Simulation summary

| Formula | Symmetry | Case | Theory | Remark | Highest phonon wavenumber at q = 0 (without LO–TO splitting) [cm⁻¹] |
|---|---|---|---|---|---|
| CoCu5 | P4/mmm | - | HSE06 | without LO-TO splitting | 235 |
| ZrNi6Al | P4/mmm | +3% biaxial strain in the (110) plane | r2SCAN | without LO-TO splitting | 314 |